Simulation summary

Compound & Space group & Case & Functional & Result \\
\hline
Sc2AlSi2 & P4/mbm & - & r2SCAN & mean absorption of a small sphere in water from 700 to 1350 nm 4.8 μm² per μm³; mean absorption of a small sphere in water from 400 to 700 nm 10.8 μm² per μm³ \\
CsInSBr2 & Pnma, No. 62 & - & r2SCAN+rVV10 & change of the mean refractive index with pressure 57.63 10⁻³ per GPa; largest stress-optic coefficient 25.08 per TPa; largest acousto-optic figure of merit for longitudinal sound 108.5 10⁻¹⁵ s³/kg; largest Brillouin figure n⁷p²/ρv 591.8 10⁻⁹ m² s/kg \\
Sn$_2$Zn$_2$Ba & P4/nmm, no. 129 & - & r2SCAN+rVV10 & net moment 0.00 μB/atom \\
AlTiO3I & R-3, No. 148 & - & r2SCAN & density 3.28 g/cm³; cohesive energy 5.71 eV/atom \\
PtCaBa & Pnma, no. 62 & compare: mixture & PBEsol against the same mixture & energy in PBEsol above the mixture of its competing phases 13 meV per atom \\
K3PdC2 & P-31m & - & r2SCAN & calculated band gap 0.00 eV \\
ZrRaS$_3$ & Pm$\bar{3}$m, no. 221 & - & r2SCAN+rVV10 & volume 25.6 Å³/atom \\
Mg$_6$Y$_5$Ba$_2$ & P4/mmm, no. 123 & - & r2SCAN & energy of formation -0.07 eV/atom \\